Simulation summary

[r2SCAN+rVV10] t-phase HfO2 (P42/nmc) with 6.25% K (cation-site basis) and 4.69% compensating O vacancies (O-site basis), 0 GPa, Hf30K2O61 quasirandom supercell, single configuration (remark: the tetragonal cell is distorted, and is tetragonal only on average): mean Bader charge of K = 0.81 e, mean Bader charge of Hf = 2.73 e, mean Bader charge of O = -1.37 e